Computed values

linear response in r2SCAN predicts that MgPtGe (Pnma) has an electron-phonon coupling constant λ of 0.52.
linear response in r2SCAN gives Zr2Nb2In (I4/mmm) an electron-phonon coupling constant λ of 0.76.
linear response in r2SCAN predicts that Ti2Be17 (R-3m) (spin-orbit: if heavy) has an electron-phonon coupling constant λ of 0.26.
linear response in r2SCAN predicts that Sc3Ti5C8 (R-3m) has an electron-phonon coupling constant λ of 0.37.
linear response in r2SCAN gives LiAl7 (P4/mmm) an electron-phonon coupling constant λ of 0.46.
linear response in r2SCAN predicts that Ti4Al2CO (P-3m1) has an electron-phonon coupling constant λ of 0.36.
linear response in r2SCAN gives Li3MgPd2H12 (P-4m2) (spin-orbit: if heavy) an electron-phonon coupling constant λ of 0.86.
linear response in PBEsol gives Th2CN (R-3m) an electron-phonon coupling constant λ of 0.50.
linear response in r2SCAN predicts that HgSn3SbAs (P21/m) has an electron-phonon coupling constant λ of 1.00.
linear response in r2SCAN predicts that V2TcC (R-3m) (spin-orbit: if heavy) has an electron-phonon coupling constant λ of 0.67.
linear response in PBEsol gives Sc5S4Cl2 (P-3m1) an electron-phonon coupling constant λ of 0.70.
linear response in r2SCAN gives Ti4VC4 (C2/m) (spin-orbit: if heavy) an electron-phonon coupling constant λ of 0.24.
linear response in r2SCAN predicts that ScIn2S4 (Cmmm) has an electron-phonon coupling constant λ of 0.35.
linear response in r2SCAN predicts that YMg3Rh (P21/m) has an electron-phonon coupling constant λ of 0.26.
linear response in r2SCAN predicts that MgAl3 (P3m1) has an electron-phonon coupling constant λ of 0.50.
linear response in r2SCAN gives TiNb4 (I4/m) an electron-phonon coupling constant λ of 1.65.
linear response in r2SCAN predicts that Sr2AlSn3 (R3m) has an electron-phonon coupling constant λ of 0.35.
linear response in r2SCAN predicts that Cu5AgBe4 (P4/m) (spin-orbit: if heavy) has an electron-phonon coupling constant λ of 0.36.
linear response in PBEsol gives W2Tc5Ge2 (I4/mmm) an electron-phonon coupling constant λ of 0.83.
linear response in r2SCAN gives LiCu5AgBe3 (P4mm) (spin-orbit: if heavy) an electron-phonon coupling constant λ of 0.31.
linear response in r2SCAN gives SrPd2Ge (R-3m) an electron-phonon coupling constant λ of 0.54.
linear response in r2SCAN gives Ti7N6 (R-3) an electron-phonon coupling constant λ of 0.40.
linear response in r2SCAN predicts that Mg3B4O (P-3m1) (spin-orbit: if heavy) has an electron-phonon coupling constant λ of 0.64.
linear response in r2SCAN predicts that TaB (Cmcm) has an electron-phonon coupling constant λ of 0.25.